Calculated properties

OH-terminated amorphous InGaZnO4 (6.9 OH nm⁻²), In atom (in C5H8InO3; bonded to 3 O, and to 2 O of the surface) of the adsorbed product of the step O-In(acac)2* + H2O → O-In(OH)(acac)* + Hacac (earlier: In(acac)3 binds at O-H and loses acac as Hacac), surface coverage 0.86 nm⁻² / HSE06 ΔSCF on r2SCAN+rVV10 geometries (remark: its lab check passed, but had no case like this; one small patch, and a learned potential made the glass; the surface is metastable, as it has a lower form; its calibration, in a metal, may not carry over; the product may have lower forms) / core-level In 3d5/2 binding energy (from the vacuum level of the adsorbate-free surface, calibrated to one measured line) 449.75 eV
dissociation of adsorbed AlHI into adsorbed AlH and I on Mo(110) / harmonic transition-state theory on optB88-vdW//rev-vdW-DF2 (remark: the same calculation in rev-vdW-DF2 missed its lab check on barriers; an adsorbate has partly split) / log10 of the forward rate constant in s⁻¹ (200 °C) 12.2 / log10 of the forward rate constant in s⁻¹ (300 °C) 12.2 / log10 of the forward rate constant in s⁻¹ (400 °C) 12.2
quartz (silica) (P3221, no. 154), (Ge_Si + V_O) complex, charge -1, spin 1/2, about C1 symmetry, nucleus: Si with 4 O at 1.57 to 1.63 Å, 3.27 Å from the atom with the most spin / DD-PBE0 on HSE06 geometries (remark: a lower, rearranged state exists; the isotropic part lacks core polarization) / isotropic ²⁹Si hyperfine coupling a -29.8 MHz / axial ²⁹Si hyperfine coupling b (A∥ = a + 2b) -2.44 MHz
a free-standing (110) film of 8 cation layers cut from polar orthorhombic (Pca21) HfO2, polar axis c, with 1 HF taken up on each face per 36 Å² cell / HSE06 on r2SCAN+rVV10 geometries (remark: not checked against measurements; sensitive to the arrangement of H) / magnitude of the difference between its faces' vacuum levels 0.00 eV / change in ionisation energy from the bare film (from the bulk band edge, mean of both faces) 1.50 eV